compound & space group & experiment & theory & theoretical VBM–CBM gap [eV] \\
\hline
rhombohedral Bi$_3$SbTe$_6$ & R3m & - & HSEsol & 0.4 \\
SC16 gallium monoarsenide & Pa$\bar{3}$ & GaAs (phase not stated): band gap = 1.42 eV (298 K, direct, high purity) & PBE+D3 & 0.0 \\